Simulation summary

With r²SCAN+rVV10, we obtain for a (1-14)-oriented surface of triclinic Hg2O16SSm2W3 [P1] (remark: perhaps lowered by a distortion) a surface energy of 0.64 J/m2.

With r²SCAN+rVV10, we obtain for a (3-1-21)-oriented surface of rhombohedral O3SSn4 [R3] a surface energy of 0.42 J/m2.

With DFT (r2SCAN), we obtain for ε-Lu2S3 (temperature: 300) a lattice thermal conductivity in its best direction at 300 K by the Boltzmann equation in r2SCAN of 7.72 W/(m K), a mean lattice thermal conductivity with one isotope of each element at 300 K by the Boltzmann equation in r2SCAN of 6.60 W/(m K), a share of the heat-carrying phonons' scattering that is by four-phonon collisions at 300 K by the Boltzmann equation in r2SCAN of 6.0 %, a free path beyond which half of the heat is carried at 300 K by the Boltzmann equation in r2SCAN of 117.5 nm, a lattice thermal conductivity along a at 300 K by the Boltzmann equation in r2SCAN of 6.02 W/(m K) and a lattice thermal conductivity along b at 300 K by the Boltzmann equation in r2SCAN of 6.02 W/(m K).

With r²SCAN+rVV10, we obtain for a (101)-oriented surface of orthorhombic GaRbSb4 [Pnma] a surface energy of 0.56 J/m2.

Calculations on rhombohedral CTeY2 [R-3m] with r²SCAN+rVV10 yield an energy of formation of -1.11 eV/atom.

Calculations on orthorhombic ErITe [Pmmn] with PBEsol, with the gap widened to HSE06's (remark: 4f levels left out) yield an electronic permittivity with the gap widened to HSE06's of 6.0 and a static permittivity with the gap widened to HSE06's of 13.2.

Calculations on hexagonal SSeW [P-6m2] (temperature: 300) with r²SCAN+rVV10 yield a lattice thermal conductivity in r2SCAN with dispersion forces at 300 K in the best direction of 108.6 W/(m K), a mean lattice thermal conductivity with one isotope of each element at 300 K by the Boltzmann equation in r2SCAN of 89.28 W/(m K), a share of the heat-carrying phonons' scattering that is by four-phonon collisions at 300 K by the Boltzmann equation in r2SCAN of 3.7 %, a free path beyond which half of the heat is carried at 300 K by the Boltzmann equation in r2SCAN of 285.8 nm, a lattice thermal conductivity along a at 300 K by the Boltzmann equation in r2SCAN of 108.61 W/(m K) and a lattice thermal conductivity along b at 300 K by the Boltzmann equation in r2SCAN of 108.61 W/(m K).

Calculations on WTe7O24 [R-3] with hybrid DFT (HSE06) yield a theoretical band gap of 3.23 eV.